According to r2SCAN+rVV10, rhombohedral Sn3TeSe8 in No. 166 has a Pugh's ductility index (B/G) of 1.83, a longitudinal wave speed c_L of 3.03 km/s, a shear-wave speed c_s of 1.70 km/s, an average sound velocity of 1.90 km/s, a Debye temperature T_D of 188 K and a minimum lattice thermal conductivity of 0.40 W/(m·K).
According to DFT-r2SCAN, monoclinic Y6GeP2S3 in No. 12 (remark: metallic, and in good metals electrons carry most of the heat) has a Pugh's ductility index (B/G) of 1.46, a longitudinal wave speed c_L of 5.97 km/s, a shear-wave speed c_s of 3.58 km/s, an average sound velocity of 3.96 km/s, a Debye temperature T_D of 417 K and a minimum lattice thermal conductivity of 0.91 W/(m·K).
At the r2SCAN+rVV10 level, orthorhombic SnAg2Se3 in No. 43 shows a Pugh's ductility index (B/G) of 3.90, a longitudinal wave speed c_L of 2.99 km/s, a shear-wave speed c_s of 1.31 km/s, an average sound velocity of 1.48 km/s, a Debye temperature T_D of 148 K and a minimum lattice thermal conductivity of 0.35 W/(m·K).
According to DFT-r2SCAN, orthorhombic BiAu10Ba in No. 47 (remark: metallic, and in good metals electrons carry most of the heat) has a Pugh's ductility index (B/G) of 4.01, a longitudinal wave speed c_L of 3.08 km/s, a shear-wave speed c_s of 1.33 km/s, an average sound velocity of 1.50 km/s, a Debye temperature T_D of 161 K and a minimum lattice thermal conductivity of 0.41 W/(m·K).
At the r2SCAN+rVV10 level, orthorhombic La2S3 (dilanthanum trisulfide) in No. 62 shows a Pugh's ductility index (B/G) of 2.00, a longitudinal wave speed c_L of 5.02 km/s, a shear-wave speed c_s of 2.75 km/s, an average sound velocity of 3.07 km/s, a Debye temperature T_D of 312 K and a minimum lattice thermal conductivity of 0.68 W/(m·K). In the lab, La2S3 (Pnma) shows a Debye temperature of 317 K (α).
At the DFT-r2SCAN level, tetragonal Ga3PtY in No. 107 (remark: metallic, and in good metals electrons carry most of the heat) shows a Pugh's ductility index (B/G) of 3.14, a longitudinal wave speed c_L of 4.14 km/s, a shear-wave speed c_s of 1.96 km/s, an average sound velocity of 2.20 km/s, a Debye temperature T_D of 247 K and a minimum lattice thermal conductivity of 0.63 W/(m·K).
At the DFT-r2SCAN level, monoclinic Ga2Y6O in No. 14 (remark: metallic, and in good metals electrons carry most of the heat) shows a Pugh's ductility index (B/G) of 1.76, a longitudinal wave speed c_L of 4.68 km/s, a shear-wave speed c_s of 2.66 km/s, an average sound velocity of 2.96 km/s, a Debye temperature T_D of 302 K and a minimum lattice thermal conductivity of 0.65 W/(m·K).
According to DFT-r2SCAN, tetragonal ZnFeMn2 in No. 99 (remark: metallic, and in good metals electrons carry most of the heat) has a Pugh's ductility index (B/G) of 1.41, a longitudinal wave speed c_L of 4.97 km/s, a shear-wave speed c_s of 3.00 km/s, an average sound velocity of 3.31 km/s, a Debye temperature T_D of 414 K and a minimum lattice thermal conductivity of 1.1 W/(m·K).
At the DFT-r2SCAN level, MgZn2Ga2 in I4/mmm (remark: metallic, and in good metals electrons carry most of the heat) shows a Pugh's ductility index (B/G) of 1.96, a longitudinal wave speed c_L of 4.55 km/s, a shear-wave speed c_s of 2.51 km/s, an average sound velocity of 2.80 km/s, a Debye temperature T_D of 322 K and a minimum lattice thermal conductivity of 0.80 W/(m·K).
At the r2SCAN+U level, Sr2MnGaO5 in Ima2 shows a Pugh's ductility index (B/G) of 2.03, a longitudinal wave speed c_L of 6.31 km/s, a shear-wave speed c_s of 3.44 km/s, an average sound velocity of 3.83 km/s, a Debye temperature T_D of 481 K and a minimum lattice thermal conductivity of 1.3 W/(m·K).
According to r2SCAN+rVV10, La8P3Te4Se in R-3m (remark: metallic, and in good metals electrons carry most of the heat) has a Pugh's ductility index (B/G) of 1.79, a longitudinal wave speed c_L of 4.40 km/s, a shear-wave speed c_s of 2.49 km/s, an average sound velocity of 2.77 km/s, a Debye temperature T_D of 264 K and a minimum lattice thermal conductivity of 0.53 W/(m·K).
At the DFT-r2SCAN level, NaYP2O7 in P21 shows a Pugh's ductility index (B/G) of 1.42, a longitudinal wave speed c_L of 4.76 km/s, a shear-wave speed c_s of 2.87 km/s, an average sound velocity of 3.17 km/s, a Debye temperature T_D of 393 K and a minimum lattice thermal conductivity of 1.0 W/(m·K).
According to DFT-r2SCAN, hexagonal AlRh2Mg4Si in No. 187 (remark: metallic, and in good metals electrons carry most of the heat) has a Pugh's ductility index (B/G) of 1.77, a longitudinal wave speed c_L of 6.12 km/s, a shear-wave speed c_s of 3.47 km/s, an average sound velocity of 3.86 km/s, a Debye temperature T_D of 446 K and a minimum lattice thermal conductivity of 1.1 W/(m·K).
According to DFT-r2SCAN, tetragonal ZnNi5Fe2 in No. 139 (remark: metallic, and in good metals electrons carry most of the heat) has a Pugh's ductility index (B/G) of 2.35, a longitudinal wave speed c_L of 5.80 km/s, a shear-wave speed c_s of 3.02 km/s, an average sound velocity of 3.38 km/s, a Debye temperature T_D of 452 K and a minimum lattice thermal conductivity of 1.3 W/(m·K).
At the r2SCAN+U level, orthorhombic CoBi2SbO8 in No. 65 (remark: metallic, and in good metals electrons carry most of the heat) shows a Pugh's ductility index (B/G) of 2.30, a longitudinal wave speed c_L of 5.74 km/s, a shear-wave speed c_s of 3.01 km/s, an average sound velocity of 3.37 km/s, a Debye temperature T_D of 428 K and a minimum lattice thermal conductivity of 1.2 W/(m·K).
At the r2SCAN+rVV10 level, monoclinic MgNa4Si2Te6 in No. 5 shows a Pugh's ductility index (B/G) of 1.59, a longitudinal wave speed c_L of 3.40 km/s, a shear-wave speed c_s of 1.99 km/s, an average sound velocity of 2.21 km/s, a Debye temperature T_D of 214 K and a minimum lattice thermal conductivity of 0.44 W/(m·K).
According to DFT-r2SCAN, monoclinic Rh2Zr6Sc in No. 12 (remark: metallic, and in good metals electrons carry most of the heat) has a Pugh's ductility index (B/G) of 2.19, a longitudinal wave speed c_L of 4.74 km/s, a shear-wave speed c_s of 2.53 km/s, an average sound velocity of 2.83 km/s, a Debye temperature T_D of 307 K and a minimum lattice thermal conductivity of 0.73 W/(m·K).
According to r2SCAN+rVV10, Ba3Sb2O in Pbam has a Pugh's ductility index (B/G) of 1.65, a longitudinal wave speed c_L of 3.40 km/s, a shear-wave speed c_s of 1.97 km/s, an average sound velocity of 2.18 km/s, a Debye temperature T_D of 202 K and a minimum lattice thermal conductivity of 0.39 W/(m·K).
According to DFT-r2SCAN, monoclinic LaSbO4 (lanthanum orthoantimonate) in No. 14 has a Pugh's ductility index (B/G) of 2.54, a longitudinal wave speed c_L of 5.89 km/s, a shear-wave speed c_s of 2.99 km/s, an average sound velocity of 3.36 km/s, a Debye temperature T_D of 417 K and a minimum lattice thermal conductivity of 1.2 W/(m·K).
According to r2SCAN+rVV10, monoclinic Bi2Ba4P in No. 12 has a Pugh's ductility index (B/G) of 1.62, a longitudinal wave speed c_L of 2.89 km/s, a shear-wave speed c_s of 1.68 km/s, an average sound velocity of 1.87 km/s, a Debye temperature T_D of 162 K and a minimum lattice thermal conductivity of 0.30 W/(m·K).
According to DFT-r2SCAN, Ca3WN4 in Pmn21 has a Pugh's ductility index (B/G) of 2.85, a longitudinal wave speed c_L of 5.29 km/s, a shear-wave speed c_s of 2.58 km/s, an average sound velocity of 2.90 km/s, a Debye temperature T_D of 340 K and a minimum lattice thermal conductivity of 0.90 W/(m·K).
According to r2SCAN+rVV10, triclinic C12H20N10O6Zn in No. 2 has a Pugh's ductility index (B/G) of 3.33, a longitudinal wave speed c_L of 4.48 km/s, a shear-wave speed c_s of 2.08 km/s, an average sound velocity of 2.34 km/s, a Debye temperature T_D of 332 K and a minimum lattice thermal conductivity of 1.1 W/(m·K).
According to r2SCAN+rVV10, triclinic RbTeS3 in No. 2 has a Pugh's ductility index (B/G) of 1.80, a longitudinal wave speed c_L of 2.68 km/s, a shear-wave speed c_s of 1.52 km/s, an average sound velocity of 1.69 km/s, a Debye temperature T_D of 163 K and a minimum lattice thermal conductivity of 0.34 W/(m·K).
At the DFT-r2SCAN level, orthorhombic GaRhMg3 in No. 63 (remark: metallic, and in good metals electrons carry most of the heat) shows a Pugh's ductility index (B/G) of 2.00, a longitudinal wave speed c_L of 5.33 km/s, a shear-wave speed c_s of 2.92 km/s, an average sound velocity of 3.26 km/s, a Debye temperature T_D of 370 K and a minimum lattice thermal conductivity of 0.91 W/(m·K).
According to r2SCAN+rVV10, rhombohedral In2ScKCl6 in No. 148 has a Pugh's ductility index (B/G) of 2.30, a longitudinal wave speed c_L of 2.93 km/s, a shear-wave speed c_s of 1.54 km/s, an average sound velocity of 1.72 km/s, a Debye temperature T_D of 166 K and a minimum lattice thermal conductivity of 0.35 W/(m·K).
According to DFT-r2SCAN, hexagonal SnMn in No. 194 (remark: metallic, and in good metals electrons carry most of the heat) has a Pugh's ductility index (B/G) of 2.17, a longitudinal wave speed c_L of 3.92 km/s, a shear-wave speed c_s of 2.09 km/s, an average sound velocity of 2.34 km/s, a Debye temperature T_D of 253 K and a minimum lattice thermal conductivity of 0.60 W/(m·K).
According to DFT-r2SCAN, monoclinic SnCuPt4 in No. 12 (remark: metallic, and in good metals electrons carry most of the heat) has a Pugh's ductility index (B/G) of 5.13, a longitudinal wave speed c_L of 3.95 km/s, a shear-wave speed c_s of 1.55 km/s, an average sound velocity of 1.76 km/s, a Debye temperature T_D of 210 K and a minimum lattice thermal conductivity of 0.63 W/(m·K).
At the DFT-r2SCAN level, triclinic RuBi6O12 in No. 2 shows a Pugh's ductility index (B/G) of 3.26, a longitudinal wave speed c_L of 3.55 km/s, a shear-wave speed c_s of 1.65 km/s, an average sound velocity of 1.86 km/s, a Debye temperature T_D of 225 K and a minimum lattice thermal conductivity of 0.63 W/(m·K).
At the DFT-r2SCAN level, MgSc4Se5 in I4/m (remark: metallic, and in good metals electrons carry most of the heat) shows a Pugh's ductility index (B/G) of 2.01, a longitudinal wave speed c_L of 5.31 km/s, a shear-wave speed c_s of 2.90 km/s, an average sound velocity of 3.24 km/s, a Debye temperature T_D of 353 K and a minimum lattice thermal conductivity of 0.83 W/(m·K).
According to DFT-r2SCAN, orthorhombic Pd2SmSi in No. 62 (remark: metallic, and in good metals electrons carry most of the heat) has a Pugh's ductility index (B/G) of 2.82, a longitudinal wave speed c_L of 4.62 km/s, a shear-wave speed c_s of 2.27 km/s, an average sound velocity of 2.54 km/s, a Debye temperature T_D of 289 K and a minimum lattice thermal conductivity of 0.74 W/(m·K).
At the DFT-r2SCAN level, orthorhombic BiAg5Ca6 in No. 71 (remark: metallic, and in good metals electrons carry most of the heat) shows a Pugh's ductility index (B/G) of 1.94, a longitudinal wave speed c_L of 3.60 km/s, a shear-wave speed c_s of 1.99 km/s, an average sound velocity of 2.22 km/s, a Debye temperature T_D of 223 K and a minimum lattice thermal conductivity of 0.48 W/(m·K).
At the DFT-r2SCAN level, MgNb2O6 in P21/c shows a Pugh's ductility index (B/G) of 1.75, a longitudinal wave speed c_L of 6.56 km/s, a shear-wave speed c_s of 3.74 km/s, an average sound velocity of 4.16 km/s, a Debye temperature T_D of 541 K and a minimum lattice thermal conductivity of 1.5 W/(m·K).